DFT results

Q: What does rev-vdW-DF2//r2SCAN+rVV10 give for the reaction Hf(NMe2)4 → Hf(NMe2)3* + NMe2* (Hf(NMe2)4 = tetrakis(dimethylamido)hafnium) at a full inhibitor layer of butanethiol (bound by BuSH → C4H9S* + H*; 0.8 per nm²) on bare amorphous HfO2 (1.19 nm² cell) (remark: not checked against measurements; one patch of a glass that a learned potential made)?
A: The reaction energy from the separated reactants to the adsorbed products is -1.88 eV.

Task: estimate the transition-state theory on r2SCAN+rVV10 result for the reaction O-H* + Ru(tmm)(CO)3 → O-Ru(CO)3(tmm·H)* (Ru(tmm)(CO)3 = tricarbonyl(trimethylenemethane)ruthenium) on hydroxylated α-cristobalite SiO2(101) (4.9 single silanols/nm²) (surface cell area 1.63 nm², p = 10 Pa) (remark: this method missed its lab check on sticking probabilities; the product can fall back, so it assumes a further step that takes 1 s; the saddle may be that of another motion).
Answer: log10 of the net rate per site in s⁻¹ at 150 °C, ignoring competing reactions -7.7, log10 of the net rate per site in s⁻¹ at 250 °C, ignoring competing reactions -8.1, log10 of the net rate per site in s⁻¹ at 350 °C, ignoring competing reactions -9.0 and log10 of the net rate per site in s⁻¹ at 450 °C, ignoring competing reactions -9.7

Task: estimate the transition-state theory on rev-vdW-DF2//r2SCAN+rVV10 result for the reaction O-H* + Zr(NMe2)4 → O-Zr(NMe2)3* + HNMe2 (Zr(NMe2)4 = tetrakis(dimethylamido)zirconium) at a full inhibitor layer of acetylacetone (enol) (bound by Hacac + OH* → C5H7O2* + H2O; 3.0 per nm²) on hydroxylated m-ZrO2(-111) slab carrying 4.5 bridging OH per nm² (surface cell area 1.33 nm², p = 10 Pa) (remark: not checked against measurements; the inhibitors move aside, over an unknown barrier; with estimated vibrations).
Answer: Arrhenius activation energy for reaction from the adsorbed state (250 °C) 2.78 eV, log10 of the surface reaction rate constant relative to the adsorbed state, k in s⁻¹, T = 250 °C -19.9 and log10 of the reaction probability at 250 °C -35.4

Q: What does rev-vdW-DF2//r2SCAN+rVV10 give for H2O adsorbed on a full inhibitor layer of butanal (bound by butanal → C4H7O* + H*; 3.8 per nm²) on bare (001) face of TiSi2 in the C54 structure (Strukturbericht notation) (A = 1.57 nm² per cell) (remark: r2SCAN+rVV10 missed its lab check on layers' densities and losses; the slab has a lower form)?
A: The energy of molecular adsorption, with negative values meaning bound is -0.47 eV.

Task: estimate the rev-vdW-DF2//r2SCAN+rVV10 result for the reaction Mo(CO)6 → Mo(CO)5* + CO* on bare WC(0001), ending in W (0.88 nm² cell) (remark: r2SCAN+rVV10 missed its lab check on barriers; a lower path may exist).
Answer: reaction barrier from the adsorbed state 4.43 eV and transition-state level, with the zero of energy at the separated reactants -0.22 eV

Q: What does optB88-vdW//r2SCAN+rVV10 give for the reaction Co(iPr-amd)2 → C16H33CoN4* + H* (by C-H scission; Co(iPr-amd)2 = bis(N,N'-diisopropylacetamidinato)cobalt) on Ru (0001), bare (A = 1.57 nm² per cell) (remark: not checked against measurements)?
A: The reaction energy from the separated reactants to the adsorbed products, with the surface annealed is -4.05 eV.

Q: What does transition-state theory on rev-vdW-DF2//r2SCAN+rVV10 give for H2O adsorbed on a full inhibitor layer of butanethiol (bound by BuSH → C4H9S* + ½ H2; 5.4 per nm²) on Pt (111), bare (surface cell area 1.67 nm², p = 10 Pa) (remark: r2SCAN+rVV10 missed its lab check on layers' densities and losses; the reference surface relaxed to a lower form)?
A: The common logarithm of the fraction of sites occupied by the intact molecule at equilibrium at 250 °C, disregarding reactions is -10.3.

Task: estimate the transition-state theory on optB88-vdW//r2SCAN+rVV10 result for the reaction Hf(NMe2)4 → C8H23HfN4* + H* (by C-H scission; Hf(NMe2)4 = tetrakis(dimethylamido)hafnium) at a full inhibitor layer of butanethiol (bound by BuSH → C4H9S* + H*; 2.5 per nm²), less one molecule per cell, on clean TiC (100) facet (surface cell area 1.21 nm², p = 10 Pa) (remark: not checked against measurements; crowded by its periodic images; the product can fall back, so it assumes a further step that takes 1 s; with estimated vibrations).
Answer: log10 of the net rate per site in s⁻¹ at 150 °C, ignoring competing reactions -23.5, log10 of the net rate per site in s⁻¹ at 250 °C, ignoring competing reactions -19.0 and log10 of the net rate per site in s⁻¹ at 350 °C, ignoring competing reactions -17.8

Q: What does transition-state theory on rev-vdW-DF2//r2SCAN+rVV10 give for the reaction Mo(cht)(CO)3 → Mo(cht)(CO)2* + CO* (Mo(cht)(CO)3 = tricarbonyl(cycloheptatriene)molybdenum) at a full inhibitor layer of ethanol (bound by EtOH → C2H5O* + ½ H2; 6.7 per nm²), less one molecule per cell, on W (110), bare (surface cell area 1.48 nm², p = 10 Pa) (remark: not checked against measurements; a higher saddle may lie on the way; a spectator ligand has slipped on or left its metal; from a constrained structure, not a true saddle; the reference layer relaxed to a lower form; with estimated vibrations)?
A: The log10 of the surface reaction rate constant relative to the adsorbed state, k in s⁻¹, T = 250 °C is -12.0.

Q: What does transition-state theory on r2SCAN+rVV10 give for the reaction C4H10N* + H2 → BuNH2 + H* at a full inhibitor layer of butylamine (bound by BuNH2 → C4H10N* + ½ H2; 5.9 per nm²) on Mo (110), bare (surface cell area 1.54 nm², p = 10 Pa) (remark: this method missed its lab check on layers' densities and losses; a barrierless path may exist; a higher saddle may lie on the way; the loss may only thin the layer)?
A: The log10 of the net rate per site in s⁻¹ at 150 °C, ignoring competing reactions is -9.0, the log10 of the net rate per site in s⁻¹ at 250 °C, ignoring competing reactions is -3.6, the log10 of the net rate per site in s⁻¹ at 350 °C, ignoring competing reactions is -0.4 and the log10 of the net rate per site in s⁻¹ at 450 °C, ignoring competing reactions is 1.1.

Q: What does optB88-vdW//r2SCAN+rVV10 give for the reaction Ru(tmm)(CO)3 → Ru(tmm)(CO)2* + CO* (Ru(tmm)(CO)3 = tricarbonyl(trimethylenemethane)ruthenium) at a full inhibitor layer of aniline (bound by aniline → C6H6N* + ½ H2; 3.7 per nm²), less one molecule per cell, on Cu (110), bare (A = 1.08 nm² per cell) (remark: not checked against measurements; the inhibitors move aside, over an unknown barrier; the top may be a constrained point on the way into the layer)?
A: The transition-state level, with the zero of energy at the separated reactants is 0.17 eV, the reaction barrier from the adsorbed state is 1.02 eV and the TS energy on the inhibited surface relative to that on the uninhibited surface, each at its best site is 1.39 eV.

Q: What does rev-vdW-DF2//r2SCAN+rVV10 give for the reaction Hf(NMe2)4 → C8H23HfN4* + H* (by C-H scission, on the surface's metal atoms; Hf(NMe2)4 = tetrakis(dimethylamido)hafnium) on clean tetragonal W2N(001) with a β-Mo2N-type structure (A = 1.46 nm² per cell) (remark: not checked against measurements; its electronic state is in doubt; the slab has a lower form)?
A: The reaction energy from the separated reactants to the adsorbed products, with the surface annealed is -4.80 eV.

Task: estimate the transition-state theory on HSE06-D3(BJ)//r2SCAN+rVV10 result for the reaction [C4H9O3P]H* + Hf(NMe2)4 → [C4H9O3P]Hf(NMe2)3* + HNMe2 (Hf(NMe2)4 = tetrakis(dimethylamido)hafnium) at a full inhibitor layer of butylphosphonic acid (bound by BuPO3H2 → PC4H10O3* + H*; 2.8 per nm²) on native cobalt oxide, modelled as wurtzite CoO(0001) with 5.7 bridging OH/nm² (surface cell area 1.40 nm², p = 10 Pa) (remark: not checked against measurements; a chelated product may be lower; a surface atom is drawn up, over an unknown barrier; an upper limit; with estimated vibrations).
Answer: log10 of the net rate per site in s⁻¹ at 150 °C, ignoring competing reactions 4.1, log10 of the net rate per site in s⁻¹ at 250 °C, ignoring competing reactions 4.1 and log10 of the net rate per site in s⁻¹ at 350 °C, ignoring competing reactions 4.0

Q: What does r2SCAN+rVV10 give for the reaction Si-H* + RuCp2 → Si-Ru(C5H5)* + CpH (RuCp2 = bis(cyclopentadienyl)ruthenium) on Si-H/NH-terminated β-Si3N4(0001) (6.0 and 6.0 nm⁻², respectively) (A = 1.50 nm² per cell)?
A: The final-state (FS) bond length of the new Ru–Si bond is 2.34 angstrom.

Q: What does HSE06-D3(BJ)//r2SCAN+rVV10 give for the reaction Ru(EtCp)* + H2 → RuH* + EtCpH on amorphous MoO3 with 4.1 OH per nm² (a model of molybdenum's native oxide), carrying the product of O-H* + Ru(EtCp)(NC4H4) → O-Ru(EtCp)* + pyrrole (A = 1.46 nm² per cell) (remark: not checked against measurements; from a constrained structure, not a true saddle; one patch of a glass that a learned potential made; the precursor's own reaction is doubtful)?
A: The reaction barrier from the adsorbed state is 0.34 eV and the transition-state level, with the zero of energy at the separated reactants is 0.20 eV.

Q: What does transition-state theory on optB88-vdW//r2SCAN+rVV10 (no better than guessing on published processes) give for the initial uptake of tetraisopropoxohafnium with no inhibitor on uncovered Cu(111) compared with a SiOCH surrogate, methylated amorphous SiO2 carrying 2.8 Si-bound CH3 and 1.4 OH per nm² (partial pressure of the precursor: 10 Pa) (remark: r2SCAN+rVV10 missed its lab check on sticking probabilities; first steps on ideal surfaces, not a film's selectivity; one patch of a glass that a learned potential made; the slab may have a lower form; this approach missed its lab check on selectivity; uptake on Cu(111) may be too high)?
A: The log10 of the uptake rate ratio of Cu(111) to SiOCH at 250 °C is -0.1 and the log10 of the uptake rate ratio of Cu(111) to SiOCH at 350 °C is -0.8.

Task: estimate the transition-state theory on optB88-vdW//r2SCAN+rVV10 result for the reaction MoOCl3* + H2 → MoHCl3(OH)* on amorphous Ta2O5 with 4.7 OH nm⁻² after the reaction O-H* + MoOCl4 → O-MoOCl3* + HCl (surface cell area 1.27 nm², p = 10 Pa) (remark: not checked against measurements; one patch of a glass that a learned potential made; the precursor's own reaction is doubtful; the slab has a lower form; with estimated vibrations).
Answer: log10 of the surface reaction rate constant relative to the adsorbed state, k in s⁻¹, T = 250 °C -8.6

Q: What does rev-vdW-DF2//r2SCAN+rVV10 give for (tert-butyl)phosphine adsorbed on Ge(100)-(2×1), with one H on each dimer atom (1.28 nm² cell) (remark: not checked against measurements)?
A: The energy of molecular adsorption, with negative values meaning bound is -0.32 eV.

Task: estimate the HSE06-D3(BJ)//r2SCAN+rVV10 result for the reaction Si2H6 → SiH2(SiH3)* + H* (with one of the surface's OH pulled off it and onto the Si, so that the unit has no bond to the surface) on amorphous Al2O3 surface bearing 7.2 OH groups per nm² (A = 1.11 nm² per cell) (remark: r2SCAN+rVV10 missed its lab check on barriers; a lower path may exist; includes a surface proton's move; one patch of a glass that a learned potential made; the saddle may be that of another motion; the slab has a lower form).
Answer: reaction barrier from the adsorbed state 1.45 eV

Q: What does transition-state theory on optB88-vdW//r2SCAN+rVV10 give for the reaction Ru(EtCp)(dmpd) → Ru(EtCp)* + dmpd* (Ru(EtCp)(dmpd) = (2,4-dimethylpentadienyl)(ethylcyclopentadienyl)ruthenium) on Co (0001), bare (surface cell area 0.84 nm², p = 10 Pa) (remark: r2SCAN+rVV10 missed its lab check on sticking probabilities; a lower, reacted state exists; crowded by its periodic images; with estimated vibrations)?
A: The log10 of the surface reaction rate constant relative to the adsorbed state, k in s⁻¹, T = 250 °C is 7.5.

Task: estimate the transition-state theory on r2SCAN+rVV10 result for HfCl4 adsorbed on a full inhibitor layer of aniline (bound by aniline → C6H6N* + H*; 1.7 per nm²) on clean RuO2 (110) facet (A = 1.18 nm² per cell) (remark: not checked against measurements; r2SCAN+rVV10's magnetism here may be an artefact; with estimated vibrations).
Answer: activation energy of non-dissociative desorption at 250 °C (Arrhenius) 2.98 eV, log10 of the frequency factor for molecular desorption in s⁻¹ at 250 °C 18.3, lg(k_des/s⁻¹), molecular desorption, T = 150 °C -17.2, lg(k_des/s⁻¹), molecular desorption, T = 250 °C -10.4 and lg(k_des/s⁻¹), molecular desorption, T = 350 °C -5.8

Task: estimate the transition-state theory on HSE06-D3(BJ)//r2SCAN+rVV10 result for H2 adsorbed on AlN(0001), with NH2 on three in four of the top Al atoms and NH3 on the rest, carrying the product of N-H* + MoCp2H2 → N-MoH2(C5H5)* + CpH (surface cell area 1.00 nm², p = 10 Pa) (remark: not checked against measurements; the polar slab has an unscreened field; the precursor's own reaction is doubtful).
Answer: common logarithm of the fraction of sites occupied by the intact molecule at equilibrium at 250 °C, disregarding reactions -7.7

Q: What does r2SCAN+rVV10 give for the reaction MoO2Cl2 → MoO2Cl* + Cl* at a full inhibitor layer of aniline (bound by aniline + OH* → C6H6N* + H2O; 3.3 per nm²) on hydroxyl-covered hexagonal La2O3(0001) (OH coverage 10.0 nm⁻²) (A = 1.20 nm² per cell) (remark: not checked against measurements; other bonds change too; the slab has a lower form; the surface has many forms, and lower ones may exist)?
A: The reaction energy from the separated reactants to the adsorbed products is -1.37 eV.

Q: What does transition-state theory on ωB97M-V//r2SCAN+rVV10 give for the reaction N-H* + HfCp(NMe2)3 → N-Hf(C5H5)(NMe2)2* + HNMe2 (HfCp(NMe2)3 = (cyclopentadienyl)tris(dimethylamido)hafnium) on 2×1 reconstruction of Si(100) with one NH2 and one H coadsorbed on each dimer and NH2 at the same end of every dimer in a row (surface cell area 1.18 nm², p = 10 Pa) (remark: r2SCAN+rVV10 missed its lab check on sticking probabilities)?
A: The log10 of the net rate per site in s⁻¹ at 150 °C, ignoring competing reactions is -1.8, the log10 of the net rate per site in s⁻¹ at 250 °C, ignoring competing reactions is -2.4, the log10 of the net rate per site in s⁻¹ at 350 °C, ignoring competing reactions is -2.8 and the log10 of the net rate per site in s⁻¹ at 450 °C, ignoring competing reactions is -3.1.

Task: estimate the transition-state theory on r2SCAN+rVV10 result for MoCl5 adsorbed on a full inhibitor layer of 3-hexyne (bound by hexyne → C6H9* + ½ H2; 3.2 per nm²), less one molecule per cell, on clean c-TaN(100), distorted (surface cell area 1.54 nm², p = 10 Pa) (remark: not checked against measurements; its electronic state is in doubt; the ideal slab's distortion is peculiar to this cell; with estimated vibrations).
Answer: common logarithm of the fraction of sites occupied by the intact molecule at equilibrium at 400 °C, disregarding reactions 0.0

Q: What does rev-vdW-DF2//r2SCAN+rVV10 give for the reaction Ru(EtCp)2 → C14H17Ru* + H* (by C-H scission; Ru(EtCp)2 = bis(ethylcyclopentadienyl)ruthenium) at a full inhibitor layer of aniline (bound by aniline → C6H6N* + ½ H2; 3.0 per nm²) on Rh (111), bare (A = 0.99 nm² per cell) (remark: not checked against measurements; its electronic state is in doubt; r2SCAN+rVV10's magnetism here may be an artefact)?
A: The transition-state level, with the zero of energy at the separated reactants is 0.87 eV, the TS energy on the inhibited surface relative to that on the uninhibited surface, each at its best site is 2.30 eV and the reaction energy from the separated reactants to the adsorbed products is 0.66 eV.

Task: estimate the r2SCAN+rVV10 result for the reaction Ru(tmm)(CO)3 → Ru(CO)3* + tmm* (Ru(tmm)(CO)3 = tricarbonyl(trimethylenemethane)ruthenium) on clean NiAl (110) facet (A = 0.92 nm² per cell) (remark: the saddle covers only part of the step; the saddle may be that of another motion).
Answer: Ru-C interatomic distance at the TS geometry (min. of 4 bonds broken in the reaction) 3.89 angstrom, longest of the 4 scissile Ru–C bond lengths in the TS geometry 5.46 angstrom and TS imaginary frequency (lower bound) 72 cm⁻¹

Task: estimate the optB88-vdW//r2SCAN+rVV10 result for the reaction Si-H* + MoF6 → Si-MoF5* + HF on 4H-SiC(0001), with one H on each top Si atom (0.98 nm² cell) (remark: r2SCAN+rVV10 missed its lab check on barriers; its electronic state is in doubt; on the hexagonally stacked one of this polytype's two terraces).
Answer: transition-state level, with the zero of energy at the separated reactants 2.22 eV